With DFT (r2SCAN), we obtain for Ti4BN2 [C2/m] a total magnetic moment per atom of 0.00 μB/atom.

Calculations on Ag1 Ge1 P1 S1 [Pca2_1, orthorhombic] with DFT (r2SCAN) yield a total magnetic moment per atom of 0.00 μB/atom.

Calculations on ordered AlSb0.5P0.5 [I-42d, tetragonal] with r2SCAN+rVV10 yield a total magnetic moment per atom of 0.00 μB/atom.

With hybrid DFT (HSE06), we obtain for Mg3WO6 [P21/c] a total magnetic moment per atom of 0.00 μB/atom.

Calculations on Fe1 Ge2 Mn3 [Amm2, orthorhombic] with DFT (r2SCAN) yield a total magnetic moment per atom of 0.00 μB/atom.

Calculations on Eu1 Zn5 [P6/mmm, hexagonal] with r2SCAN+rVV10 yield a total magnetic moment per atom of 0.00 μB/atom.

With revTPSS, we obtain for Mg1 Rh3 [Imm2, orthorhombic] a total magnetic moment per atom of 0.00 μB/atom.

With DFT (r2SCAN), we obtain for Dy2 In1 Te1 [P4/mmm, tetragonal] (remark: 4f moments left out) a total magnetic moment per atom of 0.00 μB/atom.

With DFT (PBEsol), we obtain for Ge3 La1 Os1 [I4mm, tetragonal] a total magnetic moment per atom of 0.00 μB/atom.

With HSE06+D3, we obtain for Ge1 S16 Te7 [R-3m, rhombohedral] a total magnetic moment per atom of 0.00 μB/atom.

Calculations on zirconium(IV) molybdate [P-3m1, trigonal] with DFT (r2SCAN) yield a total magnetic moment per atom of 0.00 μB/atom.

Calculations on pyrite-type Ir3Te8 [R-3, rhombohedral] with DFT (r2SCAN) yield a total magnetic moment per atom of 0.00 μB/atom.